Simulation summary

| Crystal | Space group | System | Theory | Remark | Formation energy [eV] |
|---|---|---|---|---|---|
| ZrNbRh6 | P63/mmc | neutral Nb vacancy, 48-atom cell, from the pure elements | r²SCAN | - | 5.27 |
| Sr3Pd8Au | C2/m | neutral Au interstitial, 36-atom cell, from the pure elements | SG4 | doubtful: it includes the strain energy of another functional's geometry | 1.15 |
| TaNb5Ir2 | P-4m2, #115 | neutral Ir antisite on the Ta site, 32-atom supercell, referenced to the pure elements | r²SCAN | - | 0.13 |
| TiSn4S2Se8 | P3m1, #156 | neutral S antisite on the Se site (site 4 of 8), 45-atom supercell, referenced to the pure elements | LDA | doubtful: it includes the strain energy of another functional's geometry | -0.29 |